Computed values

crystal & system & theory & remark & initial-state O 1s core-level binding energy shift relative to the O average in the defect-free film [eV] & initial-state oxygen 1s core-electron binding energy minus that of the same atom without the defect [eV] \\
\hline
underdense amorphous InGaZnO4 of density 5.24 g/cm³ & O atom (neighbours Zn at 1.98 Å (which has 4 O), Zn at 2.00 Å (5 O), In at 2.07 Å (5 O), In at 2.29 Å (4 O); 2.69 Å from the defect) at interstitial H (charge -1; as H on metal; nearest metals In at 1.8 Å, In at 2.9 Å, Zn at 3.3 Å, In at 3.4 Å and Zn at 3.5 Å) & r²SCAN & not checked against measurements; a learned potential made the glass; usually not the lowest form at this charge; without the cell's charged background, about 0.2 eV higher per unit of positive charge; with the core hole its sign may differ & -0.26 & -0.75 \\